formula  symmetry  theory  result
Ba2PoO5  C2/c, #15  r2SCAN  density of states effective mass for electrons 0.66 m₀; effective density of states for electrons at T = 300 K 1.3e+19 cm⁻³; energy offset of the second conduction band from the first 1.11 eV; effective mass (holes) 4.6 m₀; valence-band density-of-states effective mass 8.3 m₀; effective density of states in the valence band at 300 K 6e+20 cm⁻³
AcMgTcO6  P312  r2SCAN  density of states effective mass for electrons 1.2 m₀; effective density of states for electrons at T = 300 K 3.3e+19 cm⁻³; energy offset of the second conduction band from the first 0.38 eV; effective mass (holes) 2.9 m₀; valence-band density-of-states effective mass 8.0 m₀; effective density of states in the valence band at 300 K 5.7e+20 cm⁻³
Ca10Si3O12(SO4)3F2  P-6, #174  r2SCAN  density of states effective mass for electrons 0.54 m₀; effective density of states for electrons at T = 300 K 1e+19 cm⁻³; energy offset of the second conduction band from the first 0.72 eV; effective mass (holes) 17 m₀; valence-band density-of-states effective mass 12 m₀; effective density of states in the valence band at 300 K 1.1e+21 cm⁻³
PbAl2O4 (lead aluminate)  Ama2, #40  r2SCAN  density of states effective mass for electrons 2.0 m₀; effective density of states for electrons at T = 300 K 7.2e+19 cm⁻³; energy offset of the second conduction band from the first 1.06 eV; effective mass (holes) 2.5 m₀; valence-band density-of-states effective mass 5.7 m₀; effective density of states in the valence band at 300 K 3.4e+20 cm⁻³
LaNiIrO6  P312, #149  r²SCAN+U  density of states effective mass for electrons 2.9 m₀; effective density of states for electrons at T = 300 K 1.2e+20 cm⁻³; energy of the next same-spin conduction band above the lowest conduction band 0.14 eV; effective mass (holes) 10 m₀; valence-band density-of-states effective mass 10 m₀; effective density of states in the valence band at 300 K 8e+20 cm⁻³
K2RaSnPo4  I-42m, #121  r²SCAN+rVV10  density of states effective mass for electrons 0.33 m₀; effective density of states for electrons at T = 300 K 4.7e+18 cm⁻³; energy offset of the second conduction band from the first 1.63 eV; effective mass (holes) 0.79 m₀; valence-band density-of-states effective mass 1.1 m₀; effective density of states in the valence band at 300 K 2.7e+19 cm⁻³
ordered Hf0.5Ti0.5O2  I41md, #109  r2SCAN  density of states effective mass for electrons 9.6 m₀; effective density of states for electrons at T = 300 K 7.5e+20 cm⁻³; energy offset of the second conduction band from the first 0.00 eV; effective mass (holes) 2.0 m₀; valence-band density-of-states effective mass 2.2 m₀; effective density of states in the valence band at 300 K 7.9e+19 cm⁻³
FrGdW2O8  C2/c, #15  r²SCAN+U  density of states effective mass for electrons 5.7 m₀; effective density of states for electrons at T = 300 K 3.4e+20 cm⁻³; energy of the next same-spin conduction band above the lowest conduction band 0.10 eV; effective mass (holes) 2.2 m₀; valence-band density-of-states effective mass 2.3 m₀; effective density of states in the valence band at 300 K 8.9e+19 cm⁻³
K3SbBr6  P21/c  r²SCAN+rVV10  density of states effective mass for electrons 2.3 m₀; effective density of states for electrons at T = 300 K 8.6e+19 cm⁻³; energy offset of the second conduction band from the first 0.00 eV; effective mass (holes) 5.2 m₀; valence-band density-of-states effective mass 5.8 m₀; effective density of states in the valence band at 300 K 3.5e+20 cm⁻³
LiAgO2  P42/mmc, #131  r2SCAN  density of states effective mass for electrons 1.7 m₀; effective density of states for electrons at T = 300 K 5.4e+19 cm⁻³; energy offset of the second conduction band from the first 0.74 eV; effective mass (holes) 2.5 m₀; valence-band density-of-states effective mass 5.9 m₀; effective density of states in the valence band at 300 K 3.6e+20 cm⁻³
CsTlCeF6  P312, #149  r2SCAN  density of states effective mass for electrons 45 m₀; effective density of states for electrons at T = 300 K 7.5e+21 cm⁻³; energy offset of the second conduction band from the first 0.25 eV; effective mass (holes) 30 m₀; valence-band density-of-states effective mass 22 m₀; effective density of states in the valence band at 300 K 2.7e+21 cm⁻³
AgCuAs2O6  C2/c, #15  r2SCAN  density of states effective mass for electrons 0.78 m₀; effective density of states for electrons at T = 300 K 1.7e+19 cm⁻³; energy offset of the second conduction band from the first 1.62 eV; effective mass (holes) 11 m₀; valence-band density-of-states effective mass 19 m₀; effective density of states in the valence band at 300 K 2.1e+21 cm⁻³
ordered MgI0.5Br1.5  P-3m1, #164  r²SCAN+rVV10  density of states effective mass for electrons 0.30 m₀; effective density of states for electrons at T = 300 K 4e+18 cm⁻³; energy offset of the second conduction band from the first 0.39 eV; effective mass (holes) 2.2 m₀; valence-band density-of-states effective mass 7.5 m₀; effective density of states in the valence band at 300 K 5.1e+20 cm⁻³
Mg2HfZrN4  P2/m, #10  r2SCAN  density of states effective mass for electrons 0.92 m₀; effective density of states for electrons at T = 300 K 2.2e+19 cm⁻³; energy offset of the second conduction band from the first 0.00 eV; effective mass (holes) 0.87 m₀; valence-band density-of-states effective mass 2.0 m₀; effective density of states in the valence band at 300 K 7.2e+19 cm⁻³
C15H10N2O2S  Cc, #9  r²SCAN+rVV10  density of states effective mass for electrons 14 m₀; effective density of states for electrons at T = 300 K 1.3e+21 cm⁻³; energy offset of the second conduction band from the first 0.00 eV; effective mass (holes) 24 m₀; valence-band density-of-states effective mass 11 m₀; effective density of states in the valence band at 300 K 9.2e+20 cm⁻³
TlAg2UCl8  P-1, #2  r²SCAN+U  density of states effective mass for electrons 7.9 m₀; effective density of states for electrons at T = 300 K 5.6e+20 cm⁻³; energy of the next same-spin conduction band above the lowest conduction band 0.00 eV; separation between the spin-up and spin-down conduction band minima 0.49 eV; effective mass (holes) 3.5 m₀; valence-band density-of-states effective mass 4.5 m₀
monoclinic praseodymium scandium borate  -  r2SCAN  density of states effective mass for electrons 11 m₀; effective density of states for electrons at T = 300 K 9.3e+20 cm⁻³; energy offset of the second conduction band from the first 0.00 eV; effective mass (holes) 3.3 m₀; valence-band density-of-states effective mass 3.5 m₀; effective density of states in the valence band at 300 K 1.6e+20 cm⁻³
CsMnFe2Br8  Cm, #8  r²SCAN+U+rVV10  density of states effective mass for electrons 7.5 m₀; effective density of states for electrons at T = 300 K 5.2e+20 cm⁻³; energy of the next same-spin conduction band above the lowest conduction band 0.08 eV; separation between the spin-up and spin-down conduction band minima 2.57 eV; effective mass (holes) 8.8 m₀; valence-band density-of-states effective mass 7.4 m₀
Tb7MnBr12  R-3, #148  r²SCAN+rVV10  density of states effective mass for electrons 7.7 m₀; effective density of states for electrons at T = 300 K 5.4e+20 cm⁻³; energy of the next same-spin conduction band above the lowest conduction band 0.09 eV; effective mass (holes) 2.4 m₀; valence-band density-of-states effective mass 6.4 m₀; effective density of states in the valence band at 300 K 4e+20 cm⁻³
RbNiCrF6  P312, #149  r²SCAN+U  density of states effective mass for electrons 12 m₀; effective density of states for electrons at T = 300 K 1.1e+21 cm⁻³; energy of the next same-spin conduction band above the lowest conduction band 0.01 eV; separation between the spin-up and spin-down conduction band minima 0.90 eV; effective mass (holes) 32 m₀; valence-band density-of-states effective mass 17 m₀
scheelite-type sodium perrhenate  -  r2SCAN  density of states effective mass for electrons 3.3 m₀; effective density of states for electrons at T = 300 K 1.5e+20 cm⁻³; energy offset of the second conduction band from the first 0.24 eV; effective mass (holes) 4.5 m₀; valence-band density-of-states effective mass 7.6 m₀; effective density of states in the valence band at 300 K 5.3e+20 cm⁻³
Li3CrO4 (lithium chromate(V))  P212121, #19  r²SCAN+U  density of states effective mass for electrons 15 m₀; effective density of states for electrons at T = 300 K 1.4e+21 cm⁻³; energy of the next same-spin conduction band above the lowest conduction band 0.00 eV; separation between the spin-up and spin-down conduction band minima 0.94 eV; effective mass (holes) 13 m₀; valence-band density-of-states effective mass 11 m₀
Tl3Ca2US6  C2/m, #12  r²SCAN+rVV10  density of states effective mass for electrons 8.0 m₀; effective density of states for electrons at T = 300 K 5.7e+20 cm⁻³; energy of the next same-spin conduction band above the lowest conduction band 0.00 eV; valence-band density-of-states effective mass 23 m₀; effective density of states in the valence band at 300 K 2.8e+21 cm⁻³; VB1–VB2 splitting in the spin channel of the VBM 0.17 eV
LiSi2BO6  P21, #4  r2SCAN  density of states effective mass for electrons 0.56 m₀; effective density of states for electrons at T = 300 K 1e+19 cm⁻³; energy offset of the second conduction band from the first 0.65 eV; effective mass (holes) 25 m₀; valence-band density-of-states effective mass 15 m₀; effective density of states in the valence band at 300 K 1.4e+21 cm⁻³
C9H5N3  P21/c  r²SCAN+rVV10  density of states effective mass for electrons 7.8 m₀; effective density of states for electrons at T = 300 K 5.5e+20 cm⁻³; energy offset of the second conduction band from the first 0.00 eV; effective mass (holes) 4.9 m₀; valence-band density-of-states effective mass 5.5 m₀; effective density of states in the valence band at 300 K 3.2e+20 cm⁻³
Ce3CuS6  Cmc21, #36  r2SCAN  density of states effective mass for electrons 20 m₀; effective density of states for electrons at T = 300 K 2.2e+21 cm⁻³; energy of the next same-spin conduction band above the lowest conduction band 0.08 eV; valence-band density-of-states effective mass 26 m₀; effective density of states in the valence band at 300 K 3.4e+21 cm⁻³; VB1–VB2 splitting in the spin channel of the VBM 0.34 eV
Ba2BiSbS5  Cmc21, #36  r²SCAN+rVV10  density of states effective mass for electrons 0.60 m₀; effective density of states for electrons at T = 300 K 1.2e+19 cm⁻³; energy offset of the second conduction band from the first 0.16 eV; effective mass (holes) 0.74 m₀; valence-band density-of-states effective mass 1.7 m₀; effective density of states in the valence band at 300 K 5.8e+19 cm⁻³
KGe2VCl8  P-1  r²SCAN+U+rVV10  density of states effective mass for electrons 4.9 m₀; effective density of states for electrons at T = 300 K 2.7e+20 cm⁻³; energy of the next same-spin conduction band above the lowest conduction band 1.18 eV; separation between the spin-up and spin-down conduction band minima 1.20 eV; effective mass (holes) 2.7 m₀; valence-band density-of-states effective mass 2.4 m₀
La3As2O7Cl  P42/mnm, #136  r2SCAN  density of states effective mass for electrons 1.1 m₀; effective density of states for electrons at T = 300 K 3.1e+19 cm⁻³; energy offset of the second conduction band from the first 0.20 eV; effective mass (holes) 1.3 m₀; valence-band density-of-states effective mass 1.5 m₀; effective density of states in the valence band at 300 K 4.5e+19 cm⁻³
BaLaBiO4  Imma, #74  r2SCAN  density of states effective mass for electrons 1.7 m₀; effective density of states for electrons at T = 300 K 5.4e+19 cm⁻³; energy offset of the second conduction band from the first 0.98 eV; effective mass (holes) 1.3 m₀; valence-band density-of-states effective mass 2.4 m₀; effective density of states in the valence band at 300 K 9.2e+19 cm⁻³
ZnScInSe3  Cmcm, #63  r²SCAN+rVV10  density of states effective mass for electrons 4.0 m₀; effective density of states for electrons at T = 300 K 2e+20 cm⁻³; energy offset of the second conduction band from the first 0.00 eV; effective mass (holes) 0.80 m₀; valence-band density-of-states effective mass 1.3 m₀; effective density of states in the valence band at 300 K 3.9e+19 cm⁻³
SrCeO2I  Cmcm, #63  r²SCAN+U  density of states effective mass for electrons 1.5 m₀; effective density of states for electrons at T = 300 K 4.4e+19 cm⁻³; energy of the next same-spin conduction band above the lowest conduction band 0.04 eV; separation between the spin-up and spin-down conduction band minima 0.03 eV; effective mass (holes) 28 m₀; valence-band density-of-states effective mass 9.1 m₀